PBEsol (partly with r2SCAN force constants) + T-matrix and Boltzmann transport predicts that Nb on Ga's site in ZnInGaO4 (R3m) (ordered model, charge +2, no free-carrier scattering, 1e20 defects/cm³) (remark: the same calculation in r2SCAN missed its lab check on dopants that give free carriers; the defect's scattering is probably a little low; the real, disordered material conducts heat much less well) has a mean phonon-defect scattering rate (3 THz) of 42 ns⁻¹.

PBEsol (partly with r2SCAN force constants) + T-matrix and Boltzmann transport gives Ti at the C position in 3C-SiC (off-site Ti (Ti_i-vacancy-like), q = +1, spin moment 1 μB per defect, n_def = 1×10²⁰ cm⁻³, carrier scattering not included) (remark: the same calculation in r2SCAN missed its lab check on dopants that give free carriers; the defect's scattering is probably a little low; leaves out scattering by the defect's spin or reorientation; from a small supercell, whose images affect the defect strongly; sensitive to a small gap between the defect's levels) a mean phonon-defect scattering rate (2 THz) of 0.62 ns⁻¹, a mean phonon-defect scattering rate (3 THz) of 4.6 ns⁻¹, a mean phonon-defect scattering rate (4 THz) of 41 ns⁻¹, a mean phonon-defect scattering rate (6 THz) of 230 ns⁻¹, a mean phonon-defect scattering rate (8 THz) of 220 ns⁻¹ and a mean phonon-defect scattering rate (12 THz) of 220 ns⁻¹.